Formula & Space group & System & Theory & Remark & Result \\
\hline
cubic indium sesquioxide & - & Si–O complex (Si_In–O_i), charge +2, spin 1/2, on the In site with 6 O at a mean 2.19 Å, about C1 symmetry, nucleus: In with 6 O at 2.07 to 2.49 Å, 3.09 Å from the atom with the most spin & HSE06 & the sign means little, as η is near 1 & quadrupole coupling eQVzz/h of ¹¹⁵In -91.3 MHz; field-gradient asymmetry η 0.99 \\
InGaZnO4 & P2/m & interstitial Ga, Ga and Zn ordered in rows, charge +2, spin 1/2, about Cs symmetry, nucleus: In with 4 O at 2.07 to 2.12 Å, 2 Ga at 2.47 to 2.92 Å and 2 Zn at 2.89 Å, part of the defect and with the most spin & PBEsol on HSE06 geometries & this charge is never the stable one & quadrupole coupling eQVzz/h of ¹¹⁵In -95.2 MHz; net spin on the atom (in its Voronoi cell) 0.139 electrons \\
α-aluminium oxide & #167 & substitutional In on the Al site (InAl), charge +1, spin 1/2, about C1 symmetry, nucleus: In with 6 O at 1.99 to 2.37 Å, part of the defect, 2.37 Å from the atom with the most spin & PBEsol on HSE06 geometries & - & quadrupole coupling eQVzz/h of ¹¹⁵In 199 MHz; net spin on the atom (in its Voronoi cell) 0.009 electrons \\